ordered In₀.₂₅Ga₀.₂₅Al₀.₅N (space group I4̄2m), +2.4% (001) biaxial strain, out-of-plane dimension fixed | PBEsol | lowest zone-center optical phonon frequency (negative if imaginary) 167.0 1/cm
Ga1 In3 N2 P1 Sb1 (space group Cm) | PET-OMAD-S (machine-learned potential) | lowest zone-center optical phonon frequency (negative if imaginary) 45.01 1/cm
S3 Sc2 (space group R3̄) | r²SCAN | E_f -2.2 eV per atom; vs measured: S3 Sc2 (Fddd): formation enthalpy -1171.5 kJ/mol (298 K)
O4 Si1 Zr1 (space group I4₁/amd), ε_biax = -1% in the (110) plane | r²SCAN | lowest zone-center optical phonon frequency (negative if imaginary) 131.1 1/cm | mean phonon thermal conductivity κph at a temperature of 300 K 23.49 W/(m K) | basal-plane (⊥ c) lattice thermal conductivity at T = 300 K 22.12 W/(m K) | κL along the c axis at 300 K 26.22 W/(m K) | mean phonon thermal conductivity κph at 300 K, excluding phonon-isotope scattering 23.98 W/(m K); vs measured: unstrained O4 Si1 Zr1 (zircon, I41/amd): thermal conductivity 5.02 W/(m K) (ceramic, 298 K), thermal conductivity 0.0401 W/(cm K), or 4.01 W/(m K) (single crystal, in the basal plane, 318.7 K, natural crystal with some impurity), thermal conductivity 4.8 W/(m K) (along c, 298 K)
Ba1 Hf2 K1 O6 (space group Fm3̄m) | GAM | DOS within ~0.2 eV of EF 0.609 states/eV per atom
Ag1 Pd5 (space group P4/mmm) | r2SCAN+SOC | DOS within ~0.2 eV of EF 1.577 states/eV per atom
Cs1 Ge1 Sb1 (space group P3m1) | PET-MAD-S 1.6+D3(BJ) (machine-learned potential) (remark: without LO-TO splitting) | highest optical phonon frequency at Γ 195 1/cm
ordered Mg₀.₄Zn₀.₆Se₀.₈Te₀.₂ (space group Imm2) | SevenNet-0 (machine-learned potential) | E_f -0.9 eV per atom
Al3 Ir2 Ni1 Ti3 (space group P6̄2m) | HSE06 (remark: without LO-TO splitting) | highest optical phonon frequency at Γ 384 1/cm
Be1 Hg5 Se4 Te2 (space group P3m1) | LDA | mean atomic volume 28 Å3/atom
Cs2SI2Cl2Br2 (space group Fmmm) | PET-MAD-S 1.6 (machine-learned potential) (remark: doubtful: the cell and its end members may not have kept one structure) | mixing energy relative to Cs₂SCl₄Br₂ and Cs₂SI₄Br₂ in the I4/mmm structure -31.03 meV/atom
Al6 Ga2 Ru1 (space group P6̄2m) | PBEsol | resistivity ρ at 300 K 16 micro-ohm cm